## Co2Ag2CuRu [C2/m]
PBEsol results
remark: doubtful: the cell and its end members may not have kept one structure
energy of mixing from CoAgCu and CoAgRu in the P2/m structure: 23.48 meV/atom

## Co4Ag4Cu3Ru [Cm]
HSE06 results
remark: doubtful: it includes the strain energy of another functional's geometry
energy of mixing from CoAgCu and CoAgRu in the P2/m structure: 17.33 meV/atom

## Co4Ag4CuRu3 [Cm]
PBEsol results
remark: doubtful: the cell and its end members may not have kept one structure
energy of mixing from CoAgCu and CoAgRu in the P2/m structure: 17.74 meV/atom